Simulation summary

NaCl in Fm-3m, in shear on (111) along [11-2], other stresses relaxed
functional: DFT (r2SCAN)
remark: past the first instability in r2SCAN
shortest Na–Cl bond length at peak stress among bonds present in the unstrained crystal: 2.53 angstrom
max. Na-Cl interatomic distance at max. stress (zero-strain neighbor list): 3.26 angstrom